According to DFT-r2SCAN, BaAg2SiS4 [#23] has a net moment of 0.00 μB/atom. According to DFT-r2SCAN, TmAlO3 perovskite (remark: 4f moments left out) has a net moment of 0.00 μB/atom.